With DD-PBE0 on HSE06 geometries, we obtain for a Se substitutional in diamond (C) (charge +1, spin 1/2, about Cs symmetry, nucleus: C with 3 C at 1.52 to 1.53 Å and 1 Se at 1.84 Å, 1.84 Å from the atom with the most spin) a ¹³C isotropic hyperfine parameter a_iso of 69.4 MHz, a dipolar ¹³C hyperfine coupling constant T (A∥ = a_iso + 2T) of 3.03 MHz and a spin-up minus spin-down electron count in the atom's Voronoi cell of 0.027 electrons.